Formula & Symmetry & System & Theory & Remark & Result & measured \\
\hline
zircon-type HfSiO$_{4}$ & - & complex of antisite Si on the Hf sublattice and H in an interstitial position (Si$_{Hf}$–H$_{i}$) & r²SCAN & some electrons of Si_Hf–H_i(-3) may be the host's own & association energy (isolated defects minus complex) for Si$_{Hf}$[2−] + H$_{i}$[1−] -> (Si$_{Hf}$-H$_{i}$)[3−] -0.11 eV & - \\
chalcopyrite AgAlS$_{2}$(102) slab & I-42d & terminated by S over Ag$_{2}$Al$_{2}$S$_{2}$ & r²SCAN & - & outward displacement of the outermost S atoms relative to the slab centre 0.36 Å & - \\
cubic La$_{2}$O$_{3}$(201) slab & - & terminated by O (out of 3 O) over La, La, 2 O, 2 O (out of 3 O) and O, from the bulk band edges & r²SCAN & - & E$_{vac}$ − E$_{CBM}$ 0.7 eV & La2O3 (P-3m1): electron affinity = 1.9 eV \\
Pd$_{5}$SnP(001) slab & P4/mmm & terminated by half a layer of P over 2 Pd & r²SCAN & - & outward displacement of the outermost P atoms relative to the slab centre -0.36 Å & - \\
InGa$_{2}$As$_{3}$ & Cc & substitutional O impurity at the As site (OAs), site at 0.36 0.41 0.11, multiplicity 4, Wyckoff letter a & r2SCAN+rVV10 with HSE06 band edges & - & E$_{ZPL}$ (hole capture, initial charge -1) 0.55 eV; Franck-Condon shift d$_{FC}$ for capture of a hole by a center of charge -1 0.24 eV; average phonon energy for hole capture in charge state -1 18 meV; lower-bound estimate of the Huang–Rhys parameter S for hole trapping in charge state -1 13.6; classical barrier ΔE$_{b}$ for non-radiative hole capture in the -1 charge state 0.10 eV; luminescence peak if a centre of charge -1 captures a hole radiatively 0.31 eV & - \\
CdAs$_{2}$ & I4$_{1}$22 & substitutional Sn impurity at the As site (SnAs), growth conditions most conducive to defect formation & r2SCAN+rVV10 with HSE06 band edges & further charges may be stable & defect formation energy E^f for a mid-gap Fermi level 1.30 eV & - \\
Cu$_{2}$ZnSnS$_{4}$ & I-42m & antisite Sn on the Zn sublattice (SnZn) & r2SCAN with HSE06 band edges & further charges may be stable & charge-state transition level (2+/1+) referenced to the VBM 0.54 eV; charge-state transition level (2+/1+) under the CBM 0.62 eV; charge-state transition level (1+/0) referenced to the VBM 0.80 eV; charge-state transition level (1+/0) under the CBM 0.36 eV & - \\
LuHI$_{2}$ & P6$_{3}$/mmc & - & r2SCAN+rVV10 & - & exfoliation energy normalised by in-plane area 15.5 meV/Å²; E$_{exf}$ per atom 51 meV atom⁻¹; exfoliation energy from a more stable stacking 15.8 meV/Å² & - \\
MgHgZn2Se4 & I-42m & Al on Mg's site, in the growth that favours it most & r2SCAN+rVV10 with HSE06 band edges & - & defect formation energy E^f for a mid-gap Fermi level -0.13 eV & - \\
Ba2YCu3O7 & Pmmm & (100) surface, ending in Ba2YO2 over Cu3O5 and, on the other side, ending in Cu3O5 over Ba2YO2 & r²SCAN & - & mean surface excess energy per unit area 1.43 J m-2; mean surface stress (f$_{xx}$ + f$_{yy}$)/2 (tension positive) 1.7 N/m & - \\
InGaN2 & I-42d & C on N's site & r2SCAN with HSE06 band edges & - & charge-state transition level (3+/0) referenced to the VBM 0.18 eV; charge-state transition level (3+/0) under the CBM 1.32 eV; charge-state transition level (0/1−) referenced to the VBM 0.98 eV; charge-state transition level (0/1−) under the CBM 0.52 eV & - \\
InGaZnO4 & P2/m & Li on Zn's site next to a vacancy of In, an ordered alloy & HSE & Li_Zn–v_In(+1) can rearrange into a lower defect; the host may rearrange around Li_Zn–v_In(+1); a lower state of Li_Zn–v_In(+1) may be missing; Li_Zn–v_In can rearrange into a lower defect; the host may rearrange around v_In(0) & association energy (isolated defects minus complex) for p-type limit, E$_{F}$ = E$_{v}$ 1.09 eV & - \\
chalcopyrite BeSnP$_{2}$ & - & missing P atom (VP) & r2SCAN with HSE06 band edges & - & N$_{unpaired}$ (q = +1) 0.00; N$_{unpaired}$ (q = 0) 1; N$_{unpaired}$ (q = -1) 0.00 & - \\
MnP-type NiSi & Pnma & single indium impurity atom & r²SCAN & it replaces Si; with a chemical potential of -0.31 eV for the replaced atom & heat of solution ΔH$_{sol}$ from the pure element 0.93 eV & - \\
Heusler InAu2Tb & - & neutral V_Tb center, μ_Tb at the Tb-rich limit & r²SCAN & - & energy of formation with atoms fixed at their unrelaxed positions 3.77 eV & - \\
HfS2 & R-3m & S vacancy & DD-RSH-CAM & further charges may be stable & charge-state transition level (2+/1+) referenced to the VBM 1.95 eV; charge-state transition level (2+/1+) under the CBM 0.08 eV; charge-state transition level (1+/0) referenced to the VBM 2.01 eV; charge-state transition level (1+/0) under the CBM 0.02 eV & - \\
Ti(H$_{2}$PO$_{4}$)(PO$_{4}$) & P2$_{1}$/c & - & HSE & - & theoretical electronic band gap of a single layer 4.62 eV & - \\
K$_{3}$AsS$_{4}$(011) slab & Pnma & terminated by S over KS, from the bulk band edges & r2SCAN+rVV10 & - & VBM depth below vacuum 5.3 eV & - \\
BaSr$_{2}$TiO$_{5}$(001) slab & Immm & terminated by Sr over 2 O & r²SCAN & - & energy of occupied surface states above the valence band maximum 0.26 eV; mean in-plane tensile surface stress 0.1 N/m & - \\
Be$_{2}$TeSe & I-42d & substitutional N impurity at the Te site (NTe) & r2SCAN with HSE06 band edges & - & charge-state transition level (0/1−) referenced to the VBM 0.10 eV; charge-state transition level (0/1−) under the CBM 2.86 eV & - \\
Cu$_{2}$In$_{2}$SeS$_{3}$(110) slab & C2 & terminated by Cu over S, from the bulk band edges & r²SCAN & - & E$_{vac}$ − E$_{CBM}$ 4.8 eV & - \\
Mn$_{x}$Fe$_{1-x}$CoP (x = 0.5) & Pnma & random substitutional alloy & r²SCAN & - & mean abs. μ$_{spin}$ in Mn spheres 3.13 Bohr magnetons; mean abs. μ$_{spin}$ in Fe spheres 2.30 Bohr magnetons; mean abs. μ$_{spin}$ in Co spheres 0.11 Bohr magnetons; mean abs. μ$_{spin}$ in P spheres 0.05 Bohr magnetons & - \\
Sc$_{5}$SiTe$_{4}$ & I4/m & - & r²SCAN & - & shortest Sc–Si bond length 2.60 Å; shortest Sc–Te bond length 2.91 Å & - \\
C$_{14}$H$_{16}$Ag$_{2}$F$_{6}$N$_{6}$O$_{8}$S$_{2}$(100) slab & C2/m & terminated by 2 H over 2 C and ON$_{2}$ & r2SCAN+rVV10 & - & unoccupied surface-state position below the conduction band edge 0.40 eV; mean in-plane tensile surface stress 0.1 N/m & - \\